GGA-PBEsol gives P diffusion in bulk fcc Cu (remark: the same calculation in r2SCAN missed its lab check) an activation energy including any defect formation of 1.64 eV.